Simulation summary

Q: What does mBEEF give for an ultrathin sheet of HgGaTeI [P3m1] (2 layers)?
A: The average electron effective mass is 0.14 m0.

Q: What does HSE06 give for K6H4ClF [C2/m]?
A: The mean atomic volume is 24 A^3/atom.

Q: What does MACE-MPA-0 (machine-learned potential) give for the (100) facet of RbNbAsO5Cl [P4/nmm] (10.0 Å film)?
A: The surface energy σ is 0.4 J/m².

Q: What does HSE06 give for a (010) film of Rb2AgNbS4 (about 14 Å thick, with Te for the outermost S)?
A: The valence band maximum below the vacuum level is 5.3 eV.

Q: What does PBEsol give for the Pt-Sn-Bi compound Pt2SnBi [Pmmn]?
A: The D(E) averaged from about 0.2 eV below to about 0.2 eV above EF is 0.435 states/eV per atom.

Task: estimate the r2SCAN+SOC result for the (001) surface of Zr2AuC [Cmcm] (9.3 Å film).
Answer: workfunction 3.8 eV

Task: estimate the r2SCAN result for a neutral Cs-on-K antisite in Cs2KRhF6 [Fm-3m] (40-atom cell).
Answer: average outward relaxation of the first-neighbor shell around the defect 0.048 Å and maximum host-atom displacement 0.048 Å

Task: estimate the HISS+SOC result for an ultrathin sheet of AsSe2 [C2/m] (3 layers).
Answer: computed electronic band gap 1.4 eV

Task: estimate the PBEsol result for silver on the copper site (next to 3 Cu and 9 Pt) in Pt-Cu compound Pt2Cu [P3m1] (1 in 12).
Answer: substitution energy E_sub 0.3 eV

Q: What does HSE06 give for neutral antisite gallium on the aluminum sublattice (next to 4 As) in Ga5Al2As6Sb [Cm] (42-atom cell)?
A: The computed largest eigenvalue gap in the neighborhood of the Fermi level is 0.595 eV and the computed energy separation between the highest filled and lowest empty states is 0.595 eV.

Q: What does r2SCAN give for the (100) surface of TiPt4 [Imma] (7.9 Å film)?
A: The ⟨dNN⟩ is 2.590 Å, the extent of the slab's atomic coordinates along the surface normal is 6.483 Å and the separation of the closest pair of atoms is 2.480 Å.

Q: What does r2SCAN give for a (10-10) thin film of Mn-Fe-Al compound Mn2Fe3Al4 (about 14 Å thick (on the ordered crystal's own axes), with In for the outermost Al) (remark: doubtful)?
A: The workfunction is 4.4 eV.

Task: estimate the PBEsol result for Li2Mn2TiSe6 [P-31m].
Answer: total magnetic moment per atom 0.4 μB per atom

Task: estimate the r2SCAN result for CsSnSb [P63mc] (remark: doubtful: two programs disagree under PBEsol).
Answer: average electron effective mass 0.20 m0

Task: estimate the PBEsol result for Al substituting for Co in ScCo [Pm-3m] (1 in 16) (remark: doubtful: the moment doesn't fit the electron count, so bands are partly filled on this k-mesh).
Answer: net spin magnetisation per cell 2.488 μB and highest spin magnetic moment among all atomic sites 0.493 μB

Task: estimate the TASK result for the (010) facet of K2TlBr3 (potassium thallium bromide) [Immm] (9.8 Å film).
Answer: electron affinity χ 0.5 eV

Task: estimate the PET-OMat-S (machine-learned potential) result for Cu3Au-type Ni3In.
Answer: mean atomic volume 13 A^3/atom

Q: What does HISS+SOC give for Ca2CdSb2 (calcium cadmium antimonide) [Pnma]?
A: The computed electronic band gap is 0.7 eV.

Task: estimate the MACE-MPA-0 (machine-learned potential) result for the Co-Pt-Ni compound Co2Pt4Ni3 [C2/m].
Answer: frequency of the lowest Γ-point optical mode (negative values denote imaginary frequencies) 62.11 cm^-1

Q: What does PBE0@PBE give for the (100) facet of K2HOBr [P2_1/m] (19.0 Å film)?
A: The computed electronic band gap is 5.7 eV.

Q: What does HSE03 give for Ti3In [Pm-3m]?
A: The D(E) averaged from about 0.2 eV below to about 0.2 eV above EF is 0.874 states/eV per atom.

Task: estimate the TM result for a neutral missing molybdenum atom in Ta-Nb-W-Mo compound TaNb2W2Mo [Amm2] (24-atom cell, from the pure elements) (remark: doubtful: it includes the strain energy of another functional's geometry).
Answer: energy of formation 4.1 eV

Q: What does HSE06 give for the (100) facet of Pt-Pd-Ni compound Pt2Pd2Ni5 [C2/m] (10.4 Å film)?
A: The workfunction is 4.3 eV.

Task: estimate the AM05 result for the (100) facet of W-Ru compound WRu3 [I4/mmm] (3.8 Å film).
Answer: D(E) averaged from about 0.2 eV below to about 0.2 eV above EF 1.643 states/eV per atom